DFT results

With HSE, we obtain for the magnesium iron nickel oxide Mg5FeNi2O8 (No. 123) (remark: not the ground state; doubtful) a calculated band gap Eg of 1.44 eV.
Calculations on the magnesium manganese oxide Mg3MnO4 (No. 47) with HSE yield a calculated band gap Eg of 3.90 eV.